Computed values

As1 P1 Sb2 Ti4 in P-3m1, No. 164 | r2SCAN | total DOS at the Fermi energy calculated with SOC: 0.36 per eV per atom